Simulation summary

DFT (PBEsol) gives PbMg [P63/mmc] (cell parameters taken from PtPb) a density of states within about 0.2 eV of the Fermi level of 0.427 states/eV per atom, a mean Fermi velocity of 8.686 10⁵ m/s, a Drude plasma energy (mean over directions) of 7.435 eV, a Drude plasma energy (in the basal plane) of 7.343 eV, a Drude plasma energy (along c) of 7.616 eV and a resistivity times mean free path, ρλ (mean over directions) of 9.594 10⁻¹⁶ Ω m².
WC predicts that BePbS2 [P4/mmm] has a density of states within about 0.2 eV of the Fermi level of 0.181 states/eV per atom and a mean Fermi velocity of 7.091 10⁵ m/s.
DFT (PBEsol) predicts that NbMoS4 [P-6m2] (+1% uniaxial strain along [1-100], other dimensions held) has a density of states within about 0.2 eV of the Fermi level of 0.431 states/eV per atom.
DFT (PBEsol) predicts that a 2D slab of FeMnSSe (-2.4% in-plane uniaxial strain perpendicular to the shortest lattice vector) (remark: doubtful) has a density of states within about 0.2 eV of the Fermi level of 0.546 states/eV per atom, a spin polarisation near the Fermi level of -24.49 %, a largest spin moment on one atom of 2.137 μB, an energy relative to the unstrained cell of 1.634 meV/atom and a uniaxial stress, positive in tension of -0.747 N/m.